First-principles data

- aqueous reaction in which HF breaks the Ge-Ge bond of the Ge model cluster Ge(GeH₃)(OH)₂-GeH₃, 6 additional explicit H₂O, etchant at 1 mol L⁻¹, associative reaction path: ωB97M-V/SMD//B3LYP-D4 (remark: this method missed its lab check) electronic energy of the reactant complex relative to the isolated reactants -55.6 kJ mol⁻¹, electronic energy of the Ge–F bond-forming first transition state with respect to the separated reactants -9.9 kJ mol⁻¹, electronic energy of intermediate 1 (adduct) referenced to the infinitely separated reactants -19.6 kJ mol⁻¹, electronic energy of the second transition state (Ge–Ge bond breaking) with respect to the isolated reactants 52.1 kJ mol⁻¹, electronic energy of IM2 (bond cleaved, new group attached to the centre) with respect to the isolated reactants 52.3 kJ mol⁻¹, third-step (H transfer) transition-state electronic energy relative to the reactants at infinite separation 64.7 kJ mol⁻¹